Calculated properties

perovskite-phase GdScO₃, orthorhombic Pnma crystal, free of mechanical stress by r²SCAN+rVV10 (remark: not checked against measurements) => average length of the bonds to gadolinium 2.358 Å, smallest nearest-neighbor distance around Gd 2.245 Å, ECN of Gd 6, max. Gd displacement from ideal site 0.37 Å, average length of the bonds to scandium 2.094 Å, smallest nearest-neighbor distance around Sc 2.078 Å